Computed values

a-SiO$_2$ with a surface OH coverage of 4.1 per nm², reaction O-H* + Hf(OiPr)4 → O-Hf(OiPr)3* + iPrOH (Hf(OiPr)4 = tetraisopropoxohafnium) at a full inhibitor layer of (dimethylamino)trimethylsilane (bound by SiMe3(NMe2) + H* → SiC3H9* + C2H7N; 2.8 per nm²), less one molecule per cell,, 10 Pa gas pressure, 1.45 nm² cell by transition-state theory on r2SCAN+rVV10 (remark: not checked against measurements; crowded by its periodic images; from a constrained structure, not a true saddle; one patch of a glass that a learned potential made; the slab has a lower form; with estimated vibrations) -> Arrhenius activation energy for reaction from the adsorbed state (250 °C) 0.05 eV, log₁₀ of the Arrhenius prefactor for the surface reaction starting from the adsorbed state, in s⁻¹, at 250 °C 10.8, log10(k/s⁻¹) from the adsorbed state at 250 °C 10.4